First-principles data

We ran GGA-PBEsol on a Pt₄CuGa(100) slab (C2/m, no. 12) (22.0 Å thick layer) and found that its work function φ is 5.66 eV.
When Cl_As in wurtzite GaAs (site fraction 1/24) is calculated with r²SCAN+SOC (remark: doubtful: it includes the strain energy of another functional's geometry), the substitution energy is 1.89 eV.
When the (10-10) surface of Hf6PdGa2 (P-62m) (20.2 Å film) is calculated with GGA-PBEsol, the work function φ is 4.16 eV.
When a LiCaAs(001) slab (Pnma, no. 62) (15.7 Å thick layer) is calculated with DFT-LDA, the calculated minimum vertical band gap is 0.765 eV.